Computed values

| Formula | Symmetry | System | Method | Remark | Result |
|---|---|---|---|---|---|
| Q³ α-cristobalite SiO2(101) surface (4.9 SiOH nm⁻²) | - | band of the umbrella of CH3 bonded to C (2 modes per cell) at the reacting site after the step O-H* + Hf(MeCp)2Me(OMe) → O-Hf(MeCp)2Me* + MeOH, simulation cell of 1.6 nm² | GGA-PBEsol | not checked against measurements; the product may have lower forms | integrated IR absorption intensity per cell, polarised along the surface normal 0.9 km/mol |
| titanium trialuminide | I4/mmm | vacancy-mediated Y diffusion, substitutional on the Al site, paired with an Al vacancy, chemical potentials limited by the elemental phases or spontaneous vacancy formation, competing compounds neglected | r²SCAN | this method missed its lab check; diffusion in real samples may be far faster | Ti-rich activation energy for diffusion via equilibrium vacancies 3.11 eV; Al-rich activation energy for diffusion via equilibrium vacancies 3.69 eV |